Computed values

With r2SCAN+rVV10, we obtain for CoN2Se2 (C2/m) (remark: has imaginary modes; without LO-TO splitting) an ω_max(Γ) of 2398 1/cm.
Calculations on Ba2La3Si3O12F (P63/m) with DFT-r2SCAN (remark: without LO-TO splitting) yield an ω_max(Γ) of 972 1/cm.
Calculations on Bi4PbTe7 (P-3m1) with r2SCAN+rVV10 (remark: without LO-TO splitting) yield an ω_max(Γ) of 144 1/cm.
Calculations on ZnTaNbO6 (P21212) with DFT-r2SCAN (remark: without LO-TO splitting) yield an ω_max(Γ) of 890 1/cm.
With r2SCAN+rVV10, we obtain for MgAg2GeTe4 (I-42m) (remark: without LO-TO splitting) an ω_max(Γ) of 252 1/cm.
Calculations on ZnCd3O4 (P-43m) with DFT-r2SCAN (remark: without LO-TO splitting) yield an ω_max(Γ) of 507 1/cm.
With DFT-r2SCAN, we obtain for Al2CaAs2O7 (R32) (remark: without LO-TO splitting) an ω_max(Γ) of 1047 1/cm.
Calculations on Pd2SnO6 (C2/m) with r2SCAN+rVV10 (remark: without LO-TO splitting) yield an ω_max(Γ) of 591 1/cm.